- ZrO₂:Ge (Pca2₁, Ge on 6.25% of cation sites), (111) thin film under -2% biaxial strain, one quasirandom Zr₃₀Ge₂O₆₄ supercell: r2SCAN+rVV10 mean BEC of Ge 4.46 e, mean BEC of Zr 5.36 e, mean BEC of O -2.65 e
- ZrO₂:Ge,Ti (3.12 and 3.12 cat%, respectively) in the monoclinic P21/c phase, fully relaxed, single Zr₃₀GeTiO₆₄ SQS: r2SCAN+rVV10 mean BEC of Ge 4.50 e, mean BEC of Zr 5.31 e, mean BEC of Ti 5.19 e, mean BEC of O -2.64 e
- ZrO₂ in the polar orthorhombic Pca2_1 structure doped with Ge at 6.25% of cation sites and containing uncompensated O vacancies at 1.56% of O sites, fully relaxed, single Zr₃₀Ge₂O₆₃ SQS: r2SCAN+rVV10 mean BEC of Ge 3.63 e, mean BEC of Zr 5.37 e, mean BEC of O -2.67 e